Computed values

Compound & Space group & Case & Theory & Remark & Result \\
\hline
Cr2Nb2CN & P4mm & - & r2SCAN & - & formation energy -0.6 eV/atom \\
SnPtS2Te2 & P2/m & - & LDA & doubtful: it includes the strain energy of another functional's geometry & formation energy -0.4 eV/atom \\
Al4P2AsSb & Pm & - & PET-OMat-S+D3(BJ) (machine-learned potential) & - & shear modulus (Hill average) 35.66 GPa; Young's modulus (Hill average) 91.89 GPa; highest zone-centre vibration of the computed cell 422.8 cm⁻¹; Poisson's ratio (Hill average) 0.288; Vickers hardness (empirical estimate) 5.384 GPa; longitudinal speed of sound in a polycrystal 6.010 km/s \\
Sn3GeSi2N8 & Pm & neutral Si vacancy (site 1 of 2), 28-atom cell & PBEsol & doubtful: the moment doesn't fit the electron count, so bands are partly filled on this k-mesh & calculated widest gap near the Fermi level 0.637 eV; calculated gap between filled and empty levels 0.000 eV \\
Al2Nb3TiC2 & P3m1 & - & r2SCAN & - & lattice constant a 3.085 Å; lattice constant c 13.93 Å \\
SnGeSSe(11-20) surface & R3m & film 4.0 angstroms in thickness & r2SCAN & - & mean distance to the nearest neighbour 2.540 Å; distance between the film's outermost nuclei 2.118 Å; shortest distance between two atoms 2.521 Å \\
AgCu2TeS3Cl & Cm & - & PET-OMat-S+D3(BJ) (machine-learned potential) & - & volume 21 Å³/atom \\
Ba2P(10-11) surface & R-3m & film 7.8 angstroms in thickness & PBEsol & - & work function 2.1 eV \\
Hf2SSeTe2 & Cm & P incorporated on the S sublattice (PS) (site 2 of 2), 1 out of 4 & PBE+D3(BJ) & - & substitution energy 1.9 eV \\
AlInPAs(11-20) surface & R3m & film 8.1 angstroms in thickness & HSE06 & - & calculated band gap 1.9 eV \\
Nb2CS2 & - & 2D form & PBEsol & - & work function 5.7 eV \\
ZnHg2Te3(010) surface & Imm2 & film 20.6 angstroms in thickness & PBEsol & - & electron affinity 4.6 eV \\